Computed values

CHCCHCC* on Ir(100)
functional: optB88-vdW//rev-vdW-DF2
remark: the same calculation in rev-vdW-DF2 missed its lab check
formation energy (reference species: CH4(g), H2(g)): 5.26 eV

antipolar orthorhombic (Pbca) HfO2 with N on 3.12% of the anion sites and F on 3.12% of the anion sites, stress-free, Hf32O60N2F2 cell
functional: HSE06 on r2SCAN+rVV10 geometries
remark: not checked against measurements
ΔE vs. Pca2_1: -12.3 meV per formula unit